DFT results

Compound & Symmetry & Case & Functional & Remark & Result \\
\hline
Hf3CoN & Cmcm & - & r²SCAN with spin-orbit coupling in second variation & - & orbital contribution μL to the moment of the most magnetic atom in r²SCAN 0.061 Bohr magnetons \\
Li4TaO4 & I4/m & - & r²SCAN & - & average volume per atom 10.6 Å^3/atom \\
PdSnS & P213 & - & HSE06 & - & net spin moment 0.00 Bohr magnetons per atom \\
Ti5ZnSb2 & I4/mcm & - & r²SCAN+rVV10 & - & net spin moment 0.00 Bohr magnetons per atom \\
TiZn2In & P4/mmm & - & r²SCAN & - & α²F-weighted log-average phonon energy from r2SCAN 16.9 meV; electron–phonon coupling constant times mean square phonon energy in r2SCAN 81 meV² \\
1:2 ordered perovskite barium calcium tantalate & - & - & HSE06 & - & theoretical band gap Eg 4.85 eV \\
PdAl2 & Fm-3m & - & MS2 & - & net spin moment 0.00 Bohr magnetons per atom \\
YCuSn2 & P4/nmm & - & r²SCAN & - & ρ 7.22 g/cm3; energy relative to the most stable decomposition products 32 meV atom⁻¹; cohesive energy 4.11 eV/atom; N(EF) 0.45 per eV per atom \\
FeCo8 & I4/mmm & - & PBEsol+DMFT at 600 K with a fixed double counting, paramagnetic & - & paramagnetic DMFT band gap 0.0 eV; largest equal-time local moment along one axis in DMFT 2.46 Bohr magnetons; largest long-time local moment (z component, paramagnetic DMFT) 1.90 Bohr magnetons \\
(C5H9N2)(HF2) & P2_1/m & - & HSE06 & - & theoretical minimum direct band gap 5.27 eV \\
Cs2PBr5 & I4mm & - & r²SCAN & - & shear modulus 6 GPa; E 15 GPa \\
MgZrO3 (magnesium zirconate) & R3c & - & r²SCAN0 & - & E_form -3.45 eV/atom \\
CoIn4 & Im-3m & - & r²SCAN & - & net spin moment 0.25 Bohr magnetons per atom \\
InSnAs & Imm2 & - & r²SCAN+rVV10 & - & ρ 5.61 g/cm3; energy relative to the most stable decomposition products 63 meV atom⁻¹; cohesive energy 3.24 eV/atom; N(EF) 0.00 per eV per atom \\
MnGaGe & P4/nmm & - & the RPA on formation and cohesion (on r²SCAN's orbitals) & - & atomisation energy per atom within the random phase approximation (RPA) 3.16 eV/atom \\
LiPN2 & I-42d & - & a fit to the RPA's screening (on r²SCAN's bands) & - & inverse screening length μ 1.43 Å⁻¹ \\
PN2H (phospham) & P2_12_12_1 & - & the RPA on formation and cohesion (on r²SCAN's orbitals) & - & atomisation energy per atom within the random phase approximation (RPA) 4.13 eV/atom; formation energy E_f at the RPA level -0.32 eV/atom \\
high-temperature Ru2Ge3 & - & (112) face & r²SCAN & - & surface energy σ 1.77 J m⁻² \\
LaPdAl3 & I4mm & (112) face & r²SCAN & - & surface energy σ 1.24 J m⁻² \\
α-aluminium fluoride & R-3c & - & AFQMC on cohesion (against r²SCAN) & - & AFQMC correction to the cohesive energy 0.00 eV/atom \\
Li2NbH6 & P-62m & - & r²SCAN & the crystal is unstable & ΔE for H2 release -0.11 eV per molecule \\
ScCu3Ga2 & P6/mmm & - & r²SCAN & - & ρ 7.01 g/cm3; energy relative to the most stable decomposition products 84 meV atom⁻¹; cohesive energy 3.83 eV/atom; N(EF) 0.37 per eV per atom \\
Mg3SbN & Pm-3m & - & r²SCAN & - & ρ 4.23 g/cm3; cohesive energy 3.25 eV/atom \\
NiSnSb2 & Immm & - & r²SCAN & - & average volume per atom 23.9 Å^3/atom \\